c-Si, (O(i) + N(Si)) complex, 0 charge state, S = 1/2, symmetry close to C1 by HSE06 => net spin on all the N atoms 0.06 electrons, net spin on all the O atoms 0.01 electrons, net spin on all the Si atoms 0.93 electrons
β-Si3N4, (V(N) + P(Si)) complex, net charge +1, electron spin 1/2, host N site with 3 bonds to Si averaging 1.74 Å, symmetry close to C1 by r2SCAN on HSE06 geometries (remark: this charge is never the stable one) => net spin on all the N atoms 0.34 electrons, net spin on all the P atoms 0.28 electrons, net spin on all the Si atoms 0.38 electrons
α-quartz SiO2 (P3221), (P(Si) + N(O)) complex, -1 charge state, S = 1/2, symmetry close to C1 by PBEsol on HSE06 geometries (remark: this charge is never the stable one) => net spin on all the N atoms 0.05 electrons, net spin on all the O atoms 0.47 electrons, net spin on all the P atoms 0.45 electrons, net spin on all the Si atoms 0.03 electrons
wurtzite ZnO (P63mc), N(i), q = +1, S = 1, approx. Cs point group by PBEsol on HSE06 geometries => net spin on all the N atoms 1.05 electrons, net spin on all the O atoms 0.75 electrons, net spin on all the Zn atoms 0.20 electrons